formula  symmetry  case  method  surface formation energy [J/m²]
Nb3 Ni1 S6  P6<sub>3</sub>22  (0001) surface plane, half a plane of Ni termination above 3 S  r²SCAN  0.54